| formula | space group | case | theory | remark | substitution energy E_sub [eV] |
|---|---|---|---|---|---|
| Fe7Co2 | No. 164 | point defect Au_{Fe} (next to 4 Co and 4 Fe), 1/28 substitution | PBEsol | doubtful | 1.05 |
| Zn2SSe | No. 8 | point defect Cl_{S} (site 1 of 3), 1/9 substitution | vdW-DF2 | doubtful: it includes the strain energy of another functional's geometry | 0.71 |